DFT results

crystal & space group & case & functional & electronic DOS in a window of about ±0.4 eV centered on the Fermi energy [states/eV per atom] \\
\hline
cubic Y$_{2}$ZnAl & #225 & - & r2SCAN & 0.568 \\
tetragonal Mg$_{2}$BiO$_{4}$ & #141 & neutral V$_{O}$, 28-atom supercell & PBEsol & 0.200 \\
tetragonal SrCaIr$_{2}$Si$_{2}$ & #99 & neutral V$_{Si}$ (site 1 of 2), 24-atom supercell & HSE06 & 0.391 \\
orthorhombic ScZr$_{5}$Rh$_{6}$ & #65 & - & r2SCAN+SOC & 0.858 \\
tetragonal Sr$_{2}$Au$_{4}$InSn$_{3}$ & #115 & Mg$_{In}$, 1 out of 4 & HSE12 & 0.312 \\
hexagonal Ti$_{2}$NAs & #194 & - & r2SCAN+rVV10+SOC & 0.351 \\
tetragonal NiCu$_{6}$Al & #123 & Ag$_{Cu}$ (next to 2 Al, 8 Cu and 2 Ni), 1 out of 24 & HSE06 & 0.280 \\
L12 Pt$_{3}$Ag & - & - & MGGAC & 0.769 \\
cubic CuSn$_{2}$S$_{4}$ & #227 & neutral V$_{S}$, 28-atom supercell & r2SCAN & 0.188 \\
orthorhombic HfScAs & #25 & - & PBEsol & 0.707 \\
B8 aluminium arsenide & - & Cd$_{Al}$, 1 out of 24 & HSE06 & 0.207 \\
hexagonal SrHf$_{3}$N$_{4}$ & #194 & - & r2SCAN & 0.239 \\